Computed values

We ran GGA-PBEsol on a carbon-on-oxygen substitution in beta-Ga₂O₃ (C2/m) (O site of threefold coordination with two tetrahedrally coordinated Ga neighbors, -1 charge state, 1 unpaired e⁻) and found that its distance from C to Ga (the 2 nearest Ga) is 1.87 Å, its stretching force constant between C and Ga (the 2 nearest Ga) is 16.5 eV/Å², its distance from C to Ga (the 3rd nearest Ga) is 1.90 Å and its stretching force constant between C and Ga (the 3rd nearest Ga) is 14.7 eV/Å².